First-principles data

Task: estimate the HISS result for the (100) surface of MnFeSn4 in I422 (12.9 Å film).
Answer: computed bandgap 0.00 eV